hydroxylated ZrO2(-111) in the monoclinic phase, with 4.5 bridging OH/nm², tricarbonyl(trimethylenemethane)ruthenium adsorbed on a full inhibitor layer of acetylacetone (enol) (bound by Hacac + OH* → C5H7O2* + H2O; 3.0 per nm²), less one molecule per cell,, surface cell area 1.33 nm², p = 10 Pa | transition-state theory on rev-vdW-DF2//r²SCAN+rVV10 (remark: not checked against measurements; the reference layer relaxed to a lower form; with estimated vibrations) | log10(equilibrium coverage) of the molecularly adsorbed species at 250 °C, as a fraction of sites and with reactions neglected: -9.7
the gas-phase ligand exchange WCl5 + SiH(CH3)3 → WHCl4 + SiCl(CH3)3 | PW6B95-D3(BJ)//ωB97X-D3(BJ) (remark: not checked against measurements; strong spin-orbit coupling is left out) | molar reaction enthalpy Δ_rH at T = 298 K: -25.0 kJ/mol
HfO2 (Pca2_1, no. 29), substitutional Si impurity at the O site (SiO), substitutional site 4a, first coordination shell 3 × Hf and 1 × O, average site-to-neighbour distance 2.21 Å | G0W0@r²SCAN + r²SCAN relaxation energies (remark: the host's gap may be too narrow; not converged with the cell's size; not checked against measurements) | transition level ε(-2/0) measured from the VBM: 4.81 eV
diamond cubic Si (Fd-3m), interstitial Ge, net spin 0 μB at charge +2 and 1 μB at charge +1 | DD-r²SCAN (remark: one charge is never the lowest (negative U); such values missed their lab check) | reorganization energy in charge state +2, from the optimized geometry of charge state +1: 0.27 eV | Huang–Rhys S of the final charge state +2 after a vertical transition at the geometry of charge state +1: 20 | energy of the effective phonon mode at charge +2, 1D configuration coordinate for the +2/+1 transition: 14 meV | energy of the effective phonon mode at charge +1, 1D configuration coordinate for the +2/+1 transition: 11 meV | emission FWHM at 0 K for hole capture in charge state +1: 0.16 eV
gas-phase dissociative ionization e⁻ + InH(NMe3) → InH⁺ + NMe3 + 2 e⁻ | r²SCAN-D4//ωB97X-D3(BJ) (remark: not checked against measurements) | thermochemical threshold E_th(0 K): 8.45 eV
Si0.5Ge0.5(100)-(2×1), with one F on each dimer atom, etch step (*Ge)2SiF2 + HF(g) → (*Ge)SiF3 + *GeH (HF breaking the Si-Ge back bond; once the site has reacted with 1 F2), at a site where one Si atom starts bonded to F at 1.58, F at 1.59, Ge at 2.37, Ge at 2.37 Å, 1.22 nm² cell | HSE06-D3(BJ)//r²SCAN+rVV10 with a CCSD(T) cluster correction (remark: r2SCAN+rVV10 missed its lab check on barriers; one random arrangement of the alloy) | E_a from the adsorbed state: 1.69 eV | E_TS relative to the separated reactants: 1.29 eV | energy barrier for the back reaction: 2.31 eV
the reaction Mo(N(CH3)2)2(NH2)* → Mo(HN(CH3)2)(N(CH3)2)(NH)* on Mo/N-terminated β-Mo2N(001) | rev-vdW-DF2 (remark: this method missed its lab check) | transition-state energy relative to the adsorbed reactant: 1.12 eV
O-vacancy defect near the interface between Al2O3 and Al0.25Ga0.75N(0001), 0.8 Å into the amorphous Al2O3 from interface 1, the Ga face, (0001), of Al0.25Ga0.75N against Al2O3, at a site bonded to 2 Al + 1 Ga, Fermi level at the VBM of Al0.25Ga0.75N, against O2 molecules | HISS (remark: one site in one model; not checked against measurements) | E^f (q = +1): 2.88 eV | E^f (q = 0): 5.73 eV
alpha-quartz SiO2, substitutional N impurity at the O site (NO), charge +1, spin 1, about C1 symmetry, nucleus: O with 2 Si at 1.59 to 1.63 Å, 2.57 Å from the atom with the most spin | DD-PBE0 on HSE06 geometries (remark: HSE06, which gave the structure, may spread the hole too far) | a_iso(¹⁷O): -10.5 MHz | anisotropic ¹⁷O hyperfine coupling constant b (A∥ = a + 2b): -3.27 MHz | quadrupolar coupling constant χ of oxygen-17: -5.16 MHz | Voronoi atomic spin population ρ: 0.038 electrons
amorphous mixed oxide of indium, gallium and zinc in the atomic proportions 1:3:6, O atom (bonded to 1 Ga and 3 Zn; 3.28 Å from the defect) at an O vacancy holding one H (charge +1; as H on metal; the missing O was bonded to 1 Ga and 3 Zn; nearest metals Zn at 1.7 Å, Zn at 1.9 Å, Zn at 2.2 Å, Ga at 2.9 Å and Zn at 2.9 Å) | r²SCAN (remark: not checked against measurements; a learned potential made the glass; without the cell's charged background, about 0.2 eV higher per unit of positive charge; with the core hole its sign may differ) | O 1s binding energy shift without final-state effects, relative to the O average in the defect-free film: 0.16 eV | initial-state O 1s core-level binding energy shift relative to the same atom in the defect-free structure: 0.14 eV
elementary step BH2OH* + * → BH2* + OH* on Mo(111) | rev-vdW-DF2 | d(B–O) at the transition state for the bond being cleaved: 2.07 Å | TS imaginary mode frequency with a frozen slab (absolute value): 336 1/cm | net Bader charge on the adsorbate in the activated complex: -1.07 e | ZPE(TS) − ZPE(reactant state): -0.06 eV
gas-phase reaction B(NEt2)3 + H2O → B(NEt2)2(OH) + HNEt2 | ωB97M-V//PBE0-D3(BJ) (remark: not checked against measurements; the barrier from the reactants' complex may be much higher) | single-step enthalpy barrier at 298 K from separated reactants: 99.6 kJ/mol | ΔG^‡ at 298 K, 1 bar for one step, referenced to isolated reactants: 144 kJ/mol | ΔG^‡ at 500 K, 1 bar for one step, referenced to isolated reactants: 174 kJ/mol | ΔG^‡ at 700 K, 1 bar for one step, referenced to isolated reactants: 202 kJ/mol
wurtzite ZnO with 33.3% Mg on the cation sublattice, (0001) film, in-plane biaxial strain +3%, a single quasi-random Zn32Mg16O48 configuration | r²SCAN+rVV10 (remark: not checked against measurements) | electromechanical coupling coefficient k_t²: 33.8 %
F atom elimination from SiF2(OH) upon gas-phase electron capture to leave the SiF(OH)⁻ anion | B2GP-PLYP-D3(BJ)//ωB97X-D3(BJ) (remark: not checked against measurements) | thermochemical threshold E_th(0 K): 4.62 eV
trivalent Si center back-bonded to two Si atoms and one O atom near the interface of Si(001)/SiO2/HfO2, 0.6 Å into the Si from interface 1, the upper (001) face of Si against SiO2, total charge 0, reaction: Si• + H2O → Si-OH + H | r²SCAN+rVV10 (remark: one path at one site in one model; the released atom ends up bonded, not free; an end point may not be fully relaxed; not checked against measurements) | energy barrier from the initial state to the transition state: 1.99 eV | barrier height for the reverse reaction: 0.65 eV | reaction energy (negative = exothermic): 1.33 eV
bare W(110), reaction Hf(OiPr)4 → C12H27HfO4* + H* (by C-H scission; Hf(OiPr)4 = tetraisopropoxohafnium) at a full inhibitor layer of bis(dimethylamino)dimethylsilane (bound by SiMe2(NMe2)2 → SiC4H12N* + C2H6N*; 1.3 per nm²), 1.48 nm² cell | rev-vdW-DF2//r²SCAN+rVV10 (remark: not checked against measurements; the inhibitors move aside, over an unknown barrier) | E(adsorbed products) − E(separated reactants): -0.23 eV
monoclinic (P21/c) Hf0.5Zr0.5O2 with Be on 6.25% of the cation sites and compensating vacancies on 3.12% of the O sites, stress-free, one quasi-random Hf15Zr15Be2O62 cell | LDA | orientationally averaged static dielectric constant, clamped cell: 17.0 | smallest principal component of the clamped static dielectric tensor: 14.6 | middle principal static relative permittivity at fixed strain: 17.6 | highest principal static relative permittivity at constant strain: 18.9
cleavage of the Si–N bond of the silicon nitride cluster model Si(OH)3-NHSiH3 by NH3 in aqueous solution, 3 added explicit waters, c(etchant) = 1 mol/L, along the associative path | ωB97M-V/SMD//B3LYP-D4 (remark: this method missed its lab check; the change with temperature is unreliable; ωB97M-V's Si-N barriers are far below those from measured etch rates) | maximum Gibbs energy rise from the reactants or any minimum to a later transition state at 80 °C: 92.3 kJ/mol | decadic logarithm of the Eyring–Polanyi rate per bond in s⁻¹ at 80 °C with etchant at 1 mol dm⁻³: -0.8
native oxide of tungsten, modeled as amorphous WO3 with 4.1 OH per nm², reaction O-H* + Ru(dmpd)2 → O-Ru(dmpd)* + Hdmpd (Ru(dmpd)2 = bis(2,4-dimethylpentadienyl)ruthenium), surface cell area 1.46 nm², p = 10 Pa | transition-state theory on r²SCAN+rVV10 (remark: this method missed its lab check on sticking probabilities; a lower path may exist; one patch of a glass that a learned potential made; the saddle may be that of another motion) | Arrhenius activation energy for reaction from the adsorbed state (250 °C): 0.25 eV | log10 of the prefactor of the reaction from the adsorbed state in s⁻¹ at 250 °C: 13.1 | log10 k_fwd (k_fwd in s⁻¹, adsorbed reactant) at 250 °C: 10.7 | log10 of the back-reaction rate constant in s⁻¹ at 250 °C: 9.7 | log10 of the reactive uptake coefficient at 250 °C: 0.0
amorphous In-Ga-Zn oxide (In:Ga:Zn = 2:2:1), O atom (neighbours Zn at 1.96 Å (which has 4 O), In at 2.04 Å (6 O), In at 2.23 Å (5 O); 2.63 Å from the defect) at interstitial H (charge -1; as H on metal; nearest metals In at 1.8 Å, In at 2.1 Å, Ga at 3.3 Å, Zn at 3.4 Å and In at 3.6 Å) | LAK ΔSCF on r²SCAN geometries (remark: not checked against measurements; a learned potential made the glass; usually not the lowest form at this charge; without the cell's charged background, about 0.2 eV higher per unit of positive charge) | O 1s core-level binding energy shift relative to the O average in the defect-free film: -0.95 eV
amorphous InGaZnO4 (cooled at 270 K/ps), O atom (neighbours Zn at 1.93 Å (which has 4 O), Zn at 2.05 Å (4 O), In at 2.18 Å (6 O), In at 2.39 Å (6 O); 2.59 Å from the defect) at an O vacancy (charge 0; the missing O was bonded to 1 In, 1 Ga and 2 Zn; nearest metals Ga at 1.5 Å, Zn at 1.8 Å, In at 2.3 Å, Zn at 2.6 Å and Ga at 3.4 Å), 1 eV broadening, energy scale calibrated to ZnO's measured peak | r²SCAN with a full core hole (remark: such values missed their lab check; a learned potential made the glass; the structure isn't a minimum in HSE06; includes a lasting rearrangement of the glass) | leading-edge position of the O K-edge XAS at σ_abs = 0.25 Mb: 531.26 eV | center of mass of the O K-edge XAS spectrum between 528 and 548 eV: 538.45 eV | oxygen K-edge absorption peak energy (1st of 3 peaks): 533.0 eV | E_peak (O K-edge XAS, 2nd of 3 peaks): 538.3 eV | E_peak (O K-edge absorption, peak 3 of 3): 541.4 eV
β-Si3N4(0001) with NH2 and NH coverages of 6.0 and 6.0 nm⁻², band of the symmetric N-H stretch of hydrogen-bonded NH2 bonded to Hf and Si (one mode per cell) at the reacting site after the step N-H* + Hf(OMe)4 → N-Hf(OMe)3* + MeOH, cell covering 1.5 square nanometres | PBEsol (remark: not checked against measurements; the product may have lower forms; rough, from few k-points) | absolute IR intensity A per cell (E ∥ surface, both directions summed): 99 km/mol
β-SiC, substitutional Ba impurity at the C site (BaC), defect charge +4, concentration 1e20 cm⁻³, carrier-phonon scattering not included | r²SCAN + T-matrix and Boltzmann transport (remark: this method missed its lab check on dopants that give free carriers; the defect's scattering is probably a little low) | κ_L at 200 K: 181 W/(m·K) | κ_L at 400 K: 129 W/(m·K) | κ_L at 600 K: 99.7 W/(m·K)
bare TiSi2 (C54) (001), reaction SiMe2(NMe2)2 → SiMe2(NMe2)* + NMe2* (with further changes of bonds; SiMe2(NMe2)2 = bis(dimethylamino)dimethylsilane), cell footprint 1.57 nm² | r²SCAN+rVV10 (remark: this method missed its lab check on barriers; a lower path may exist; other bonds change too; the slab has a lower form) | activation barrier relative to the adsorbed state: 0.47 eV | apparent activation energy relative to the separated reactants: -0.81 eV